DFT results

formula; symmetry; method; result
Ba2BiAlSe5; Cmc21, No. 36; r2SCAN+rVV10; conduction-band effective mass 0.54 mₑ
WNiPt; Imm2, No. 44; r2SCAN; "CIELAB lightness L* 81; redness (a*) 1; CIE b* 0.00; CIE 1976 a,b chroma 1"
Ag3IrF6; P21/c, No. 14; r2SCAN shifted to the HSE06 gap with spin–orbit coupling; "computed excess of the optical onset over the energy gap 0.08 eV; optical absorption edge at 10 μm⁻¹ (direct transitions only) 4.90 eV; α_dir(589 nm) 1.2 per μm; ideal PCE at 0.5 μm absorber thickness (direct transitions only) 19.5 %"
BaAg3Ga; Imma; r2SCAN; "spectral extent of optical hyperbolicity 0.00 eV; mean ε2 over 800–2500 nm (interband only, no Drude term) 35"
YAg2In; P63/mmc; r2SCAN; formation enthalpy -0.37 eV per atom
Li2Au4AlSn; R-3m, No. 166; r2SCAN; density of states at the Fermi energy 0.26 per eV per atom
Li2CuZnF8; Cmmm; r2SCAN; magnetization M 0.19 μ_B/atom
LaFe2Co2B; Cmm2, No. 35; r2SCAN; "N_5d(E_F) of La in states/(eV·La atom) 0.27; N_4f(E_F) of La in states/(eV·La atom) 0.059; N_3d(E_F) of Fe in states/(eV·Fe atom) 0.31; N_3d(E_F) of Co in states/(eV·Co atom) 0.65; N_2p(E_F) of B in states/(eV·B atom) 0.15"